First-principles data

Formula; Symmetry; Functional; Result
rhombohedral Mg2ScCr3Se8; R-3m; DFT (r2SCAN); "d_NN(Mg–Se) 2.54 angstrom; d_NN(Cr–Se) 2.56 angstrom; d_NN(Sc–Se) 2.68 angstrom"
orthorhombic La4NiCu3; Pmm2; DFT (r2SCAN); "d_NN(Ni–Cu) 2.63 angstrom; shortest Cu–Cu bond length 2.64 angstrom; d_NN(La–Ni) 2.87 angstrom; d_NN(La–Cu) 2.94 angstrom"